Computed values

- MoNbSi2C4 [P3m1, No. 156], ordered P3m1 structure with 10% unlike-atom pairs: DFT (PBEsol) total energy with respect to the P3m1 configuration with 40% unlike-atom pairs -101.2 meV atom⁻¹
- In4NP2Sb [P3m1, No. 156], ordered P3m1 structure with 30% unlike-atom pairs: HSE06 hybrid DFT (remark: doubtful: it includes the strain energy of another functional's geometry) total energy with respect to the P3m1 configuration with 40% unlike-atom pairs 0.782 meV atom⁻¹
- MoHf2SiC4 [P3m1, No. 156], ordered P3m1 structure with 20% unlike-atom pairs: SOGGA11 (remark: doubtful: it includes the strain energy of another functional's geometry) total energy with respect to the P3m1 configuration with 40% unlike-atom pairs 9.375 meV atom⁻¹
- ZrMoSi2C4 [P3m1], P3m1 order with 30% unlike pairs: AM05 (remark: doubtful: it includes the strain energy of another functional's geometry) total energy with respect to the P3m1 configuration with 40% unlike-atom pairs -49.07 meV atom⁻¹